Computed values

RhAl in Pm-3m, randomly placed Rh vacancies, 11.8 per 100 lattice sites, or 24% of the Rh sites; PBEsol; density 6.88 g/cm³; volume change from the perfect crystal with as many sites (uncertain by 0.5 points or more) -2.8 %
Hf0.5Zr0.5O2 in the tetragonal P42/nmc structure with Ba replacing 3.12% of the cations, charge-balanced by vacancies on 1.56% of the O sites, stress-free, one quasi-random Zr16Hf15BaO63 cell; r²SCAN+rVV10 (remark: the tetragonal cell is distorted, and is tetragonal only on average); density 8.147 g/cm³; effective polar phonon frequency 251 cm-1